Calculated properties

[r2SCAN+U] Cu₂MoO₄ (0 1 1) surface (space group Fddd, No. 70): ionization energy = 5.92 eV
[r²SCAN] Ca₂NdNbO₆ (0 1 0) surface (space group Pc, No. 7) (remark: 4f levels left out): ionization energy = 5.87 eV